Computed values

Formula; Case; Method; Remark; Result
CH2CCH2 adsorbed on the Al/Cu-terminated (001) surface of η2-CuAl, indexed with b < c < a; -; RPBE//rev-vdW-DF2; the same calculation in rev-vdW-DF2 missed its lab check on binding energies; "G_ads (harmonic), 10 Pa, 200 °C -0.25 eV; G_ads (harmonic), 10 Pa, 300 °C 0.02 eV; G_ads (harmonic), 10 Pa, 400 °C 0.29 eV"
RuO3 adsorbed on the Al/Ru termination of RuAl(110); -; r2SCAN+rVV10//rev-vdW-DF2; "the same calculation in rev-vdW-DF2 missed its lab check on binding energies; some starts fell apart, so it may be short-lived; the slab's lower magnetic state isn't used"; "G_ads (harmonic), 10 Pa, 200 °C -4.50 eV; G_ads (harmonic), 10 Pa, 300 °C -4.22 eV; G_ads (harmonic), 10 Pa, 400 °C -3.94 eV"
Al(CH3CH(CH2)CH3)2(Me-amd) adsorbed on Al-terminated NiAl(100); Me-amd: N,N'-dimethylacetamidinate; optB88-vdW//rev-vdW-DF2; "the same calculation in rev-vdW-DF2 missed its lab check on binding energies; some starts fell apart, so it may be short-lived"; "G_ads (harmonic), 10 Pa, 200 °C -1.46 eV; G_ads (harmonic), 10 Pa, 300 °C -1.09 eV; G_ads (harmonic), 10 Pa, 400 °C -0.72 eV"
SiF3N(CH3)2 adsorbed on Si/Ti-terminated C54-TiSi2(131) (axes a < b < c); -; r2SCAN+rVV10//rev-vdW-DF2; the same calculation in rev-vdW-DF2 missed its lab check on binding energies; G_ads (harmonic), 10 Pa, 200 °C 0.15 eV
EtCpH adsorbed on Al-terminated Ni2Al3(10-11); EtCpH: 1-ethylcyclopentadiene; optB88-vdW//rev-vdW-DF2; the same calculation in rev-vdW-DF2 missed its lab check on binding energies; "G_ads (harmonic), 10 Pa, 200 °C -0.62 eV; G_ads (harmonic), 10 Pa, 300 °C -0.32 eV; G_ads (harmonic), 10 Pa, 400 °C -0.02 eV"
IrF5* on Ir(100); -; RPBE//rev-vdW-DF2; the same calculation in rev-vdW-DF2 missed its lab check on binding energies; "G_ads (harmonic), 10 Pa, 200 °C -1.26 eV; G_ads (harmonic), 10 Pa, 300 °C -0.96 eV; G_ads (harmonic), 10 Pa, 400 °C -0.67 eV"
CO adsorbed on Al/Cu-terminated θ-CuAl2(101); -; optB88-vdW//rev-vdW-DF2; the same calculation in rev-vdW-DF2 missed its lab check on binding energies; "G_ads (harmonic), 10 Pa, 200 °C 0.51 eV; G_ads (harmonic), 10 Pa, 300 °C 0.76 eV; G_ads (harmonic), 10 Pa, 400 °C 1.00 eV"
Co(acac)3 adsorbed on Co/Si-terminated CoSi2(110); acac: acetylacetonate; optB88-vdW//rev-vdW-DF2; the same calculation in rev-vdW-DF2 missed its lab check on binding energies; "G_ads (harmonic), 10 Pa, 200 °C -0.21 eV; G_ads (harmonic), 10 Pa, 300 °C 0.18 eV; G_ads (harmonic), 10 Pa, 400 °C 0.57 eV"
HfF4/HfSi(210) adsorption system (Si-terminated surface, crystal axes chosen so that b < c < a); -; rev-vdW-DF2; this method missed its lab check on binding energies; "G_ads (harmonic), 10 Pa, 200 °C -0.91 eV; G_ads (harmonic), 10 Pa, 300 °C -0.64 eV; G_ads (harmonic), 10 Pa, 400 °C -0.38 eV"
AlF3 adsorbed on Pt(111); -; RPBE//rev-vdW-DF2; the same calculation in rev-vdW-DF2 missed its lab check on binding energies; "G_ads (harmonic), 10 Pa, 200 °C 0.82 eV; G_ads (harmonic), 10 Pa, 300 °C 1.05 eV; G_ads (harmonic), 10 Pa, 400 °C 1.28 eV"
Al(N(CH3)2)F2 adsorbed on Al-terminated D023-ZrAl3(110); -; optB88-vdW//rev-vdW-DF2; the same calculation in rev-vdW-DF2 missed its lab check on binding energies; "G_ads (harmonic), 10 Pa, 200 °C -1.27 eV; G_ads (harmonic), 10 Pa, 300 °C -0.98 eV; G_ads (harmonic), 10 Pa, 400 °C -0.70 eV"
AlCl3 adsorbed on Ni(111); -; optB88-vdW//rev-vdW-DF2; "the same calculation in rev-vdW-DF2 missed its lab check on binding energies; some starts fell apart, so it may be short-lived"; "G_ads (harmonic), 10 Pa, 200 °C -0.63 eV; G_ads (harmonic), 10 Pa, 300 °C -0.38 eV; G_ads (harmonic), 10 Pa, 400 °C -0.15 eV"
SiI3CH3 surface species on a Mo5Si3(110) slab with silicon termination; -; r2SCAN+rVV10//rev-vdW-DF2; the same calculation in rev-vdW-DF2 missed its lab check on binding energies; "G_ads (harmonic), 10 Pa, 200 °C 0.48 eV; G_ads (harmonic), 10 Pa, 300 °C 0.75 eV; G_ads (harmonic), 10 Pa, 400 °C 1.02 eV"
CpH* on Rh(100); -; optB88-vdW//rev-vdW-DF2; the same calculation in rev-vdW-DF2 missed its lab check on binding energies; "G_ads (harmonic), 10 Pa, 200 °C -1.21 eV; G_ads (harmonic), 10 Pa, 300 °C -0.93 eV; G_ads (harmonic), 10 Pa, 400 °C -0.65 eV"